Crystal; Space group; Case; Method; Remark; Result
(010)-oriented K₂PbSSe surface; P2₁/m; 6.5 Å film; HSE; -; surface energy 0.2 J/m²
Sr₂Ti₂AsSbOF₂; I4mm; -; PBEsol+DMFT; -; "largest lasting magnetic moment of any d shell in the paramagnetic regime 0.318 Bohr magnetons; largest instantaneous d-electron local moment 1.502 Bohr magnetons; quasiparticle mass enhancement 1.437"
B2 FeSi; -; Sn replacing Si (SnSi), 1 in 16; r²SCAN; -; substitution energy 3.3 eV
M-YTaO₄; -; Ca replacing Ta (CaTa), 1 in 4; GGA-PBEsol; -; "total magnetization of the cell 3 Bohr magnetons; maximum local spin moment 0.529 Bohr magnetons"
Hf3TiBi2P2; P3m1; -; r²SCAN+SOC; -; density of states within about 0.4 eV of the Fermi energy 0.326 states/eV per atom
K₂PbHfSe₄; P2/m; neutral Se self-interstitial (Seᵢ), 32-atom cell; r²SCAN; -; maximum change in position of a host atom 1.232 Å
(100)-oriented NiPS surface; Pca2₁; 10.9 Å film; HSE12s; doubtful: it includes the strain energy of another functional's geometry; surface energy 0.1 J/m²
(110)-oriented HfZr₃N₄ surface; P4/mmm; 6.8 Å film; HSE; -; electron work function 2.0 eV